With r2SCAN meta-GGA, we obtain for orthorhombic Ca<sub>4</sub>AgTiN<sub>2</sub> in No. 38 a near-Fermi-level density of states (DOS, window half-width ≈ 0.2 eV) of 0.314 states/eV per atom, a spin polarization near the Fermi level of -10.20 % and a largest single-site spin moment (m<sub>max</sub>) of 1.739 μ_B.
Calculations on Ti2W2Co2NiPt in Cmmm (-0.5% biaxial strain in the (001) plane) with vdW-DF-cx yield a near-Fermi-level density of states (DOS, window half-width ≈ 0.2 eV) of 0.959 states/eV per atom.